Calculated properties

We ran HSE06 on Sc4PdNi2Zn(10-10) (R-3m) (6.5 Å thick film) and found that its electronic density of states near the Fermi level (within about 0.2 eV) is 0.563 states/eV per atom.
We ran r2SCAN on a (110) film of MoMn2Al (about 8 Å thick, with Sn for the outermost Al) (remark: doubtful) and found that its electronic density of states near the Fermi level (within about 0.2 eV) is 0.846 states/eV per atom, its spin polarization ratio near the Fermi energy is 14.19 % and its max. atomic spin moment ms is 3.001 μ_B.
When MgTa4Rh5 (P4/mmm) is calculated with HSE06, the electronic density of states near the Fermi level (within about 0.2 eV) is 0.645 states/eV per atom.
When WCr(110) (Pm-3m) (8.5 Å thick film) is calculated with r2SCAN, the electronic density of states near the Fermi level (within about 0.2 eV) is 0.925 states/eV per atom.
We ran HSE12 on the (100) surface of SrRhCoAs2 (I-4m2) (7.8 Å film) and found that its electronic density of states near the Fermi level (within about 0.2 eV) is 0.306 states/eV per atom.
We ran PBEsol on HfNb2CN2(110) (I4mm) (6.7 Å thick film) and found that its electronic density of states near the Fermi level (within about 0.2 eV) is 0.386 states/eV per atom.
We ran PBEsol+D3(BJ) on Ga3Bi(10-10) (P63/mmc) (17.1 Å thick film) (remark: doubtful) and found that its electronic density of states near the Fermi level (within about 0.2 eV) is 0.360 states/eV per atom.
We ran WC on SrNiGe2(100) (Cmmm) (4.1 Å thick film) and found that its electronic density of states near the Fermi level (within about 0.2 eV) is 0.621 states/eV per atom.
When Ag2CuSbSe4(100) (I-42m) (5.7 Å thick film) is calculated with PBEsol, the electronic density of states near the Fermi level (within about 0.2 eV) is 0.487 states/eV per atom.
We ran r2SCAN+SOC on Nb3C2 (R-3c) and found that its electronic density of states near the Fermi level (within about 0.2 eV) is 0.504 states/eV per atom.
When HfTi2O(100) (Cmmm) (6.9 Å thick film) is calculated with r2SCAN+D3(BJ), the electronic density of states near the Fermi level (within about 0.2 eV) is 0.999 states/eV per atom.
We ran r2SCAN on the (010) surface of PdNi3 (C2/m) (6.4 Å film) and found that its electronic density of states near the Fermi level (within about 0.2 eV) is 0.912 states/eV per atom, its spin polarization ratio near the Fermi energy is -65.17 % and its max. atomic spin moment ms is 1.116 μ_B.
We ran r2SCAN+SOC on the (001) surface of BaAg4As2 (P42/mnm) (10.7 Å film) and found that its electronic density of states near the Fermi level (within about 0.2 eV) is 0.192 states/eV per atom.
When Sr4Cu2Al3(110) (C2/m) (15.5 Å thick film) is calculated with HSEsol, the electronic density of states near the Fermi level (within about 0.2 eV) is 0.559 states/eV per atom.
When NbFeNiGa(100) (I-4m2) (3.8 Å thick film) is calculated with HSE06, the electronic density of states near the Fermi level (within about 0.2 eV) is 0.463 states/eV per atom.
When Zr3PtCu2Al3 (P-62m) is calculated with PBEsol, the electronic density of states near the Fermi level (within about 0.2 eV) is 0.500 states/eV per atom, the polycrystalline shear modulus in the Voigt-Reuss-Hill approximation is 77.16 GPa, the aggregate Young's modulus Y (VRH) is 196.3 GPa, the elastic constant C11 is 227.9 GPa, the elastic constant C12 is 84.63 GPa and the elastic constant C13 is 112.2 GPa.